Simulation summary

| Formula | Symmetry | System | Theory | Remark | Result |
|---|---|---|---|---|---|
| clean InP(110) surface | - | surface P atom (bonded to 3 In, and to Mo of the adsorbate; 0.4 Å below the adsorbate-free surface's top heavy atom) beside the adsorbed product of the step MoO2Cl2 → MoO2Cl* + Cl*, coverage 0.68 per nm² | HSE06 ΔSCF on r2SCAN+rVV10 geometries | its lab check passed, but had no case like this; the product may have lower forms | EB(P 2p3/2) (adsorbate-free surface E_vac = 0, calibrated to one experimental line) 134.07 eV; P 2p3/2 binding energy shift relative to the substrate peak 0.72 eV |
| BaTl4 | C2/m | r2SCAN structure, axes b < c < a | r2SCAN with spin–orbit coupling + Boltzmann transport with a constant mean free path | the same calculation in r2SCAN missed its lab check | apparent carrier concentration from the magnitude of the mean Hall coefficient at 295 K 6.25 ×10²² cm⁻³; Hall mobility μH at 295 K per nanometer of mean free path 0.237 cm² V⁻¹ s⁻¹ |
| gaseous SiCl2(NHtBu) | - | name: (tert-butylamido)dichlorosilicon | binary-encounter-Bethe (BEB) theory on Hartree-Fock orbitals with an ωB97M-V threshold | not checked against measurements | Maxwellian EII rate coefficient at kT_e = 2 eV 4.9e-16 m³/s; Maxwellian EII rate coefficient at kT_e = 3 eV 3.7e-15 m³/s; Maxwellian EII rate coefficient at kT_e = 5 eV 2.5e-14 m³/s; Maxwellian EII rate coefficient at kT_e = 10 eV 1.4e-13 m³/s |
| surface reaction cyclo[C(CC)CHCHC(CH)CHCH](ads) → cyclo[C(C)CHCHC(CC)CHCH](ads) + H(ads) on Ru(0001) | - | - | r2SCAN+rVV10//rev-vdW-DF2 | the same calculation in rev-vdW-DF2 missed its lab check | energy barrier for the surface reaction from the adsorbed initial state 0.58 eV |
| monoclinic (P21/c) HfO2 with Be on 3.12% of the cation sites and compensating vacancies on 1.56% of the O sites | - | stress-free, one quasi-random Hf31BeO63 cell | LDA | not checked against measurements | smallest of the three pseudocubic lattice parameters 5.040 Å; bpc (apc ≤ bpc ≤ cpc) 5.135 Å; largest of the three pseudocubic cell lengths 5.221 Å |
| amorphous oxide with a metal composition of In:Ga:Zn = 4:2:3 | - | Zn atom (neighbours O at 1.93, 1.98, 2.17 and 2.37 Å; H at 1.70 Å; nearest metal Zn at 2.61 Å; 1.7 Å from the defect) at an O vacancy holding one H (charge +1; as H on metal; the missing O was bonded to 1 In, 1 Ga and 2 Zn; nearest metals Zn at 1.9 Å, Zn at 2.0 Å, Ga at 2.9 Å, Ga at 3.0 Å and In at 3.7 Å) | HSE06 ΔSCF on r2SCAN geometries | not checked against measurements; a learned potential made the glass; includes a lasting rearrangement of the glass; without the cell's charged background, about 0.2 eV higher per unit of positive charge | Zn 2p BE shift vs. mean Zn BE of the defect-free film 0.45 eV |
| indium zinc oxide (amorphous, 1 In per 5 Zn) | - | In atom (neighbours O at 2.04, 2.10, 2.17 and 2.33 Å; H at 1.80 and 2.35 Å; nearest metal Zn at 2.98 Å; 1.8 Å from the defect) at an O vacancy holding two H (charge 0; as two H on metals; the missing O was bonded to 3 In; nearest metals In at 2.0 Å, In at 2.3 Å, In at 2.8 Å, Zn at 3.5 Å and Zn at 3.6 Å) | LAK ΔSCF on r2SCAN geometries | not checked against measurements; a learned potential made the glass | In 3d BE shift vs. mean In BE of the defect-free film -0.03 eV |
| aqueous cleavage of the Zn-O bond of Zn(OH)(H2O)2-OIn(OH)2(H2O) (a cluster model of an oxide of In, Ga, Zn or Sn, such as IGZO or ITO) by acid hydrolysis with H3O⁺ | - | 3 further explicit waters, etchant at 1 mol/L, hydrolysis | PBE0-D3(BJ)/SMD//B3LYP-D4 | this method missed its lab check; the metal has fewer neighbors than in many solids, so may react far more easily than its film; the metal may hold too few waters; ωB97M-V's barriers on metals are below measured ones; forms with a further bridge, which can be much lower, were left out | largest free energy barrier at 25 °C measured from the reactants or any preceding minimum 26.8 kJ mol⁻¹; log10 of the Eyring rate constant per bond (s⁻¹) at 25 °C and 1 M etchant 8.1 |
| gas-phase reaction e + SiFClBrI → SiFClI + Br⁺ + 2e | - | - | CCSD(T)//ωB97X-D3(BJ) | not checked against measurements | thermodynamic threshold energy at 0 K 15.58 eV |
| F-covered RuAl(110) (4.0 F/nm² on the terrace) | - | etch step *AlF2 + *F → AlF3(g) (the Al is an adatom, and takes F from the terrace), 1.00 nm² cell | r2SCAN+rVV10 | r2SCAN+rVV10's magnetism here may be an artefact | ΔZPE‡ -0.02 eV; zero-point correction to the reaction energy to the separated products -0.02 eV |
| perovskite (SrHfO3)_8 cell with Mg occupying 1 and Ta occupying 2 of the Hf positions | - | lowest arrangement found, stress-free, space group P-1, pseudocubic axes a ≤ b ≤ c | LDA | the same calculation in r2SCAN+rVV10 missed its lab check | soft TO mode frequency for E ∥ a 184 cm⁻¹; soft-mode frequency (E ∥ b) 141 cm⁻¹; soft TO mode frequency for E ∥ c 184 cm⁻¹; proportion of the ionic dielectric response along a arising from the soft phonon 0.10; relative weight of the soft mode in the phonon part of the permittivity (E ∥ b) 0.17; relative contribution of the soft mode to the lattice dielectric constant along c 0.11 |
| polar orthorhombic (Pca21) HfO2 | - | clamped to the polar phase's (101) plane at 0% biaxial strain, in its own lowest orientation | PBEsol | not checked against measurements | smallest of the three pseudocubic lattice parameters 5.018 Å; bpc (apc ≤ bpc ≤ cpc) 5.041 Å; largest of the three pseudocubic cell lengths 5.228 Å |
| Si(111), with one H on each top Si atom, then modified (added HF: 0.9 per nm²) | - | recoil ejection of SiF from the surface, kick along the outward normal to the group SiF as a whole, which has 3 Si-Si bonds to the surface and whose Si lies 1.63 Å below the highest atom, 1.15 nm² cell at 0 K | r2SCAN molecular dynamics | this method missed its lab check on differences between elements' cohesive energies; the threshold for a recoil of one of its atoms alone could be quite different | minimum recoil energy for ejection 8.79 eV; threshold recoil energy as a multiple of the removal energy without relaxation 1.33 |
| am-Al2O3 with a surface F concentration of 7.2 at./nm² | - | O atom (bonded to C, and to Al of the surface) of intact adsorbed CoCp(CO)2, coverage 0.90 per nm² | r2SCAN on r2SCAN+rVV10 geometries | one small patch, and a learned potential made the glass; the surface is metastable, as it has a lower form; a bond of the surface opens | net Bader charge of the oxygen atom in the ground state -1.29 e; QTAIM charge of O in the presence of the core hole, including the hole's charge -0.77 e; adsorbate Bader electron gain in the core-hole state (overstates charge transfer) 0.08 |
| V_O at the 180° (100) DW in polar o-phase Hf0.5Zr0.5O2 (Pca2_1) | - | with the tetragonal pattern reversed and the polar layers in register, cations ordered in planes that alternate along c, charge +1, defect at (0.25, 0.75, 0.25) of the non-polar parent's cell, 3-fold O site, one defect per 51 Å² of wall, wall moving with oxygen crossing the cation plane | LDA on r2SCAN+rVV10 geometries | not checked against measurements | domain-wall motion barrier without the defect, for the same wall area 0.138 eV |
| hydrogenated amorphous silicon carbonitride (a-SiCN:H, 39 at.% H, Si36N22C28H54 cell) | - | reaction Si-H + HCl → Si-Cl + H2 of one molecule with one Si-H bond, at one 1.49 Å bond picked as typical, with the attacked Si bonded to 2 H and 2 C, and the leaving H to 1 Si, at the transition state | r2SCAN+rVV10 | the glass is a bond-switching model | attacked-Si Bader charge 2.70 e; atoms-in-molecules (AIM) net charge of the leaving hydrogen -0.21 e; Bader charge of the molecule-derived Cl -0.70 e; Bader charge on the transferred H atom 0.11 e |
| gas-phase ligand exchange Pt(MeCp)(CH3)3 + AlH(CH3)2 → PtH(MeCp)(CH3)2 + Al(CH3)3 | - | - | r2SCAN-D4//ωB97X-D3(BJ) | not checked against measurements | relative enthalpy ΔH of the singlet TS in step 2 of 2 at 298 K (separated reactants as zero) -12.9 kJ mol⁻¹ |
| ReF5 + O⁻ channel of DEA to gaseous ReOF5 | - | - | r2SCAN-D4//ωB97X-D3(BJ) | not checked against measurements | thermodynamic threshold energy at 0 K 4.10 eV |
| sphalerite-type AlN with In occupying 33.3% of the cation sublattice | - | stress-free, one quasi-random Al32In16N48 cell | r2SCAN+rVV10 | - | Al effective coordination number 4.0; average bond length of Al 1.906 Å; In effective coordination number 4.0; average bond length of In 2.132 Å; N effective coordination number 3.7; average bond length of N 1.950 Å |
| clean NiSi(010) (Pnma setting, b the shortest axis) | - | C atom (in CH3; bonded to 3 H, and to Si of the surface) of reacted Pt(MeCp)Me3 (split into C8H13Pt (on Si) and CH3 (on Si)), coverage 0.89 per nm² | r2SCAN ΔSCF on r2SCAN+rVV10 geometries | not checked against measurements; the thin slab distorts; the surface is metastable, as it has a lower form; other products may be lower | C 1s CLS vs. C bonded to 3 H and Pt in gaseous (CH3C5H4)Pt(CH3)3, aligned to the vacuum level by adding the adsorbate-free slab's work function -0.90 eV; initial-state part of the C 1s shift (relative to C bonded to 3 H and Pt in gaseous Pt(MeCp)Me3, after adding the adsorbate-free surface's work function) 0.83 eV; final-state (screening) part of the C 1s shift (relative to C bonded to 3 H and Pt in gaseous Pt(MeCp)Me3, after adding the adsorbate-free surface's work function) -1.73 eV |
| gas-phase reaction SnCl3(acac) → SnCl3 + acac | - | acac: acetylacetonato | a collision-limit estimate on ωB97M(2)//PBE0-D3(BJ) | not checked against measurements | log10 of an upper bound on the high-pressure rate constant in s⁻¹ at 200 °C -14.2; log10 of an upper bound on the high-pressure rate constant in s⁻¹ at 300 °C -8.2; log10 of an upper bound on the high-pressure rate constant in s⁻¹ at 400 °C -4.0 |
| α-cristobalite SiO2(101) with 4.9 single silanols per nm² | - | reaction C3H9OSi* + H* → C3H10OSi at a full inhibitor layer of (dimethylamino)trimethylsilane (bound by SiMe3(NMe2) + H* → SiC3H9* + C2H7N; 2.5 per nm²), 1.63 nm² cell | transition-state theory on optB88-vdW//r2SCAN+rVV10 | r2SCAN+rVV10 missed its lab check on layers' densities and losses; no saddle was found | log10 of the net rate per site in s⁻¹ at 150 °C, ignoring competing reactions -42.1; log10 of the net rate per site in s⁻¹ at 250 °C, ignoring competing reactions -30.5; log10 of the net rate per site in s⁻¹ at 350 °C, ignoring competing reactions -22.7; log10 of the net rate per site in s⁻¹ at 450 °C, ignoring competing reactions -17.1 |
| indium gallium oxide (amorphous, 1 In per 5 Ga) | - | interstitial H (charge 0; with a neutral H atom or a hole on O) | r2SCAN | not checked against measurements; a learned potential made the glass; such forms are almost never the stable ones; most sites aren't minima in HSE06 | SD of the complete ESR hyperfine pattern from In, Ga and H (5-site average) 23.1 mT; SD of the complete ESR hyperfine pattern from In, Ga and H (minimum of 5 sites) 21.2 mT; largest overall EPR linewidth (standard deviation) from In, Ga and H hyperfine interactions across 5 sites 24.7 mT; site-to-site scatter (1σ, 5 sites) in the standard deviation of the entire EPR pattern arising from In, Ga and H hyperfine interactions 1.4 mT |
| SiI2(CH3)2 adsorbed on Cu(111) | - | - | rev-vdW-DF2 | this method missed its lab check | energy of adsorption (negative = exothermic) -0.75 eV; ΔE_form (ref. CH4(g), SiH4(g), HI(g), H2(g)) -1.90 eV |